{"formula": "Si(111):H with one H on every top-layer Si atom, after uptake of 3.5 HCl per nm²", "case": "removal of one surface atom as SiCl2(g), 1.15 nm² surface cell", "xc": "RPBE//r2SCAN+rVV10", "remark": "not checked against measurements; a rebuilt layer, which a real surface needn't reach; an upper bound", "lowest removal energy found among the sites, with any ligands supplied by the surface [eV]": 1.00}
{"formula": "I-adsorbed Cu(100) (θ = 11.8 I/nm², initially adsorbate-free surface)", "case": "removal of one surface atom as CuI2(g), 1.01 nm² surface cell", "xc": "RPBE//r2SCAN+rVV10", "remark": "not checked against measurements; a rebuilt layer, which a real surface needn't reach; an upper bound", "lowest removal energy found among the sites, with any ligands supplied by the surface [eV]": -0.04}
{"formula": "2×1-reconstructed Si0.5Ge0.5(100) surface, one H per dimer atom, after 4.9 H per square nanometre are replaced by I", "case": "removal of one surface atom as SiI4(g), 1.23 nm² surface cell", "xc": "rev-vdW-DF2//r2SCAN+rVV10", "remark": "not checked against measurements; an upper bound; one random arrangement of the alloy", "lowest removal energy found among the sites, with any ligands supplied by the surface [eV]": 4.21}
{"formula": "amorphous HfO2 with an initial OH coverage of 6.7 nm⁻², after substitution of 3.3 OH/nm² by Cl", "case": "removal of one surface atom as HfCl4(g), 1.20 nm² surface cell", "xc": "rev-vdW-DF2//r2SCAN+rVV10", "remark": "not checked against measurements; a rebuilt layer, which a real surface needn't reach; an upper bound; one patch of a glass that a learned potential made", "lowest removal energy found among the sites, with any ligands supplied by the surface [eV]": 6.73}